Se-doped GaSb (F-43m, 6.25% of Sb sites substituted, 1.1×10²¹ cm⁻³), neutral dopant repeated periodically, cell clamped at the dopant-free r2SCAN+rVV10 lattice, SO coupling ignored / TASK on r2SCAN geometries (remark: not checked against measurements) / calculated band gap of the undoped host 0.889 eV